Crystal; Space group; System; Theory; Strain perpendicular to the (0001) plane [%]
In2Ga2S3Se; P3m1; +1% biaxial strain in the (0001) plane; PBE+D3(BJ); -0.582
ordered CuCl0.5Br0.5; P3m1; +1.6% biaxial strain in the (0001) plane; PBE; -1.422
Hg2Sb2Te5; P-3m1; +2% biaxial strain in the (0001) plane; PBE+D3(BJ); -2.688
Mg2ZnO3 (magnesium zinc oxide); P-3m1; +1% biaxial strain in the (0001) plane; PBEsol; -0.793
4H-silicon carbide; -; +0.75% biaxial strain in the (0001) plane; PBE; -0.139
Cu2GaAlO4; P-3m1; -1.2% biaxial strain in the (0001) plane; PBEsol; 0.459
B7N4P3; R3m; -1.5% biaxial strain in the (0001) plane; PBEsol; 0.521
AlBNP; P-6m2; +1.5% biaxial strain in the (0001) plane; PBE+D3(BJ); -0.469
ordered W0.5Mo0.5Te2; P-6m2; +3% biaxial strain in the (0001) plane; rev-vdW-DF2; -1.476
InGaAsSb; R3m; +1.5% biaxial strain in the (0001) plane; PBE; -0.699
ordered Hg0.5Zn0.5Se; P3m1; -1% biaxial strain in the (0001) plane; r²SCAN; 0.779
Li8WO6 (lithium tungsten oxide); R-3; +3% biaxial strain in the (0001) plane; PBEsol; -2.248